DFT results

* a-SiO2 (4.1 OH/nm²), reaction O-[C4H12NSi]* + MoOCl4 → O-MoCl4(O[C4H12NSi])* at a full inhibitor layer of bis(dimethylamino)dimethylsilane (bound by SiMe2(NMe2)2 + H* → SiC4H12N* + C2H7N; 2.1 per nm²), 1.45 nm² cell: HSE06-D3(BJ)//r2SCAN+rVV10 (remark: not checked against measurements; its electronic state is in doubt; one patch of a glass that a learned potential made; the slab has a lower form) transition-state energy (relative to the separated reactants) 1.33 eV
* diamond cubic Si (Fd-3m), C on Si's site next to Zn on Si's site, charge -1, spin 1/2, about Cs symmetry, nucleus: Si with 3 Si at 2.34 to 2.36 Å and 1 Zn at 2.42 Å, 3.78 Å from the atom with the most spin: DD-PBE0 on HSE06 geometries (remark: rough, as it's sensitive to the k-mesh; the isotropic part lacks core polarization) isotropic ²⁹Si hyperfine coupling a 8.64 MHz, axial ²⁹Si hyperfine coupling b (A∥ = a + 2b) -0.92 MHz
* the gas-phase oxidative addition Ru(CO)3 + H2O → RuH(OH)(CO)3: ωB97M-V//ωB97X-D3(BJ) (remark: this method missed its lab check on transition metals' reaction enthalpies) reaction enthalpy at 298 K -122.3 kJ/mol, Gibbs energy of reaction at 100 °C and 1 bar -66.4 kJ/mol, Gibbs energy of reaction at 200 °C and 1 bar -51.2 kJ/mol, Gibbs energy of reaction at 300 °C and 1 bar -36.3 kJ/mol, Gibbs energy of reaction at 400 °C and 1 bar -21.5 kJ/mol
* CoSi2 (Fm-3m), randomly placed C atoms on Si sites, 5.8 per 100 lattice sites, or 9% of the Si sites, atoms at rest, averaged over directions: PBEsol + Kubo-Greenwood (remark: not checked against measurements; many defects may have changed form on relaxing; not fully relaxed) residual resistivity 182 μΩ cm, residual resistivity per defect concentration 31 μΩ cm per % of sites
* Si0.5Ge0.5(100)-(2×1) with one Cl per dimer atom, etch step (*Ge)(*GeCl)(*Si)SiCl + HCl(g) → (*GeCl)(*Si)SiCl2 + *GeH (HCl breaking the Si-Ge back bond), 1.22 nm² cell: transition-state theory on HSE06-D3(BJ)//r2SCAN+rVV10 (remark: r2SCAN+rVV10 missed its lab check on barriers; one random arrangement of the alloy) log10 of the rate of crossing the barrier in s⁻¹ (from the gas at 1 Torr, per free site, 25 °C) -22.3, log10 of the rate of crossing the barrier in s⁻¹ (from the gas at 1 Torr, per free site, 250 °C) -11.5, log10 of the rate of crossing the barrier in s⁻¹ (from the gas at 1 Torr, per free site, 600 °C) -5.7, log10 of the rate constant of crossing the barrier in s⁻¹ (from the adsorbed state, 25 °C) -16.0, log10 of the rate constant of crossing the barrier in s⁻¹ (from the adsorbed state, 250 °C) -4.4
* Ti-doped SnO2 (P42/mnm, 2.08% of Sn sites substituted, 5.7×10²⁰ cm⁻³), periodic array of neutral dopants, at the undoped r2SCAN lattice, no spin-orbit coupling: LAK on r2SCAN geometries (remark: not checked against measurements) dopant scattering potential for electrons (rms matrix element times cell volume, between states 0.57 Å⁻¹ apart and 1.07 eV from the band edge) 68 eV Å³
* amorphous Si3N4 with 4.3 NH2 and 4.3 NH per 100 Å² of surface, reaction N-H* + HfCp(OMe)3 → N-Hf(C5H5)(OMe)2* + MeOH (HfCp(OMe)3 = (cyclopentadienyl)trimethoxohafnium) at a full inhibitor layer of acetic acid (bound by AcOH + NH2* → C2H3O2* + NH3; 4.3 per nm²), less one molecule per cell,, 1.16 nm² cell, gas at 10 Pa: transition-state theory on HSE06-D3(BJ)//r2SCAN+rVV10 (remark: not checked against measurements; its edge-sharing tetrahedra may be unusually reactive; one patch of a glass that a learned potential made; the slab has a lower form; with estimated vibrations) log10 of the net rate per site in s⁻¹, ignoring competing reactions (150 °C) -7.0, log10 of the net rate per site in s⁻¹, ignoring competing reactions (250 °C) -6.9, log10 of the net rate per site in s⁻¹, ignoring competing reactions (350 °C) -6.8
* the reaction MoO2Cl2* → MoOCl2* + O* on Si-terminated Mo3Si(110): rev-vdW-DF2 (remark: it probably has a faster way to split) Mo-O distance in the transition state (breaking bond) 2.71 Å, magnitude of the transition state's imaginary frequency (rigid slab) 199 cm-1, net Bader charge on the adsorbate in the transition state -2.72 e, zero-point correction to the forward barrier -0.03 eV
* reaction Al(N(CH3)2)(C2H5)2* → Al(N(CH3)2)(C2H5)* + C2H5* on Al/Sc-terminated Al3Sc(111): optB88-vdW//rev-vdW-DF2 (remark: this method puts whole depositions too far uphill) reaction energy (each species adsorbed separately) -0.07 eV
* polar orthorhombic (Pca21) HfO2 with Sc on 3.12% of the cation sites and F on 1.56% of the anion sites, stress-free, one quasi-random Hf31ScO63F cell, single domain, axis 1 the long one and 3 along the polarization as counted from fluorite: r2SCAN+rVV10 (remark: not checked against measurements) piezoelectric constant e33 -1.34 C/m², piezoelectric constant e31 -1.53 C/m², piezoelectric constant e32 -1.42 C/m², piezoelectric constant e15 -0.24 C/m², piezoelectric constant e24 0.61 C/m²
* rutile-structured TiO2 with Ti-site Hf substitution (1 in 8 f.u.), (001) film at 0% biaxial strain, space group C2/m: r2SCAN+rVV10 (remark: not checked against measurements) strain energy relative to the stress-free cell 0.0 meV per formula unit, mean in-plane stress (positive if tensile) 0.0 GPa
* gaseous MoO2HCl, name: chlorohydridodioxomolybdenum: ωB97M-V//ωB97X-D3(BJ) Mo 4d share of the extra electron's orbital in the relaxed anion 66 %, O 2p share of the extra electron's orbital in the relaxed anion 18 %, Cl 3p share of the extra electron's orbital in the relaxed anion 10 %, share of the extra electron's orbital in the relaxed anion that lies outside the free atoms' occupied shells 5 %, root-mean-square radius of the extra electron's orbital in the relaxed anion 1.5 Å
* nitrogen vacancy (V_N) in the vicinity of the Si4O5N2/Si(001) interface, 3.0 Å into the amorphous Si4O5N2 from interface 2, at a site bonded to 3 Si: TASK (remark: one site in one model; shallow levels aren't counted; the defect moves or rebonds away from this site) stable charge with the Fermi level at the VBM of Si 1 e, stable charge with the Fermi level at the CBM of Si -1 e
* rutile TiO2, vacancy–vacancy complex (V_O–V_Ti), charge -1, spin 1/2, about C1 symmetry, nucleus: Ti with 6 O at 1.88 to 2.01 Å, 2.01 Å from the atom with the most spin: r2SCAN on HSE06 geometries (remark: this charge is never the stable one) quadrupole coupling eQVzz/h of ⁴⁷Ti 17.5 MHz, net spin on the atom (in its Voronoi cell) -0.032 electrons
* gaseous MoCp2Cl, name: chlorobis(cyclopentadienyl)molybdenum: ωB97M-V//ωB97X-D3(BJ) (remark: a ground state's spin is unsure; spin-contaminated) change in the cation's energy on relaxing from the neutral's geometry -0.14 eV
* a-Al2O3 (7.2 OH/nm²), RuO4 adsorbed, 1.11 nm² cell, gas at 10 Pa: transition-state theory on r2SCAN+rVV10 (remark: not checked against measurements; includes a surface proton's move; one patch of a glass that a learned potential made; the slab has a lower form) log10 of the equilibrium fractional coverage by the intact molecule, ignoring reactions (250 °C) -3.7